Calculated properties

formula & symmetry & case & theory & remark & electron effective mass [m_0] \\
\hline
LiPbRhTi & F-43m & - & rVV10 & doubtful & 1.06 \\
F3GaH3N & Aem2 & +2.25% biaxial strain in the (010) plane & GLLB-SC & - & 0.61 \\
BiF6NS2 & Cmmm & +2.25% shear strain between [100] and [010] & r2SCAN+D3(BJ) & doubtful & 2.10 \\
CaMgO2 (calcium magnesium oxide) & Pmmn & - & DFT (PBEsol) & - & 0.37 \\
H4Rb2Zn & I4/mmm & - & DFT (PBEsol) & - & 0.33 \\
Al2BaIn2O7 & P63/m & at 4.5 GPa & rev-vdW-DF2 & - & 0.36 \\
C14H8Se2 & P21/c & on the lattice of C14H8S2 & HSE12 & - & 1.74 \\
C34H20F4O2 & P-1 & at 3 GPa & rVV10 & doubtful & 1.83 \\